Q: What does r²SCAN+rVV10 give for Fe<sub>2</sub>ScSbS<sub>5</sub> in P2<sub>1</sub>/m?
A: The magnetic moment is 0.0 μ_B/atom.